With r2SCAN, we obtain for La3Nb8O24 (No. 12) a modulus of rigidity of 78 GPa and an elastic modulus (E) of 206 GPa.